{"compound": "Ti at the Σ5 (310)[001] symmetric tilt grain boundary in fcc Rh", "system": "1.09 solute atoms/nm²", "method": "RPBE", "remark": "the same calculation in r2SCAN missed its lab check", "minimum segregation energy over all sites, relative to the most stable bulk Rh site (negative if bound) [eV]": -0.16}